Calculated properties

## rhombohedral Ba$_{2}$N in R$\bar{3}$m, +2.4% biaxial strain in (0001), no Poisson relaxation
MACE-MPA-0 (machine-learned potential) results
strain energy: 8.594 meV/atom
average of the two in-plane principal stresses (tension taken as positive): 1.540 GPa

## cubic CdTe in F$\bar{4}$3m, -1.5% biaxial strain parallel to (001)
PET-OMAD-S (machine-learned potential) results
strain energy: 1.956 meV/atom
average of the two in-plane principal stresses (tension taken as positive): -0.605 GPa

## SiSn in P-6m2, -2.4% biaxial strain in the (0001) plane
DFT-LDA results
strain energy: 15.38 meV/atom
average of the two in-plane principal stresses (tension taken as positive): -4.018 GPa

## tetragonal ordered Mg$_{0.5}$Zn$_{0.5}$O in P$\bar{4}$m2, +1% biaxial strain parallel to (100)
CHGNet 0.3.0 (machine-learned potential) results
strain energy: 1.384 meV/atom
average of the two in-plane principal stresses (tension taken as positive): 1.823 GPa